Simulation summary

Q: What does N12 give for NiTi2Te4 (space group C2/m)?
A: The theoretical E_gap is 0.00 eV.

Task: estimate the GAM result for Au2AlGaO4 (space group R-3m, #166).
Answer: electron effective mass 0.38 mₑ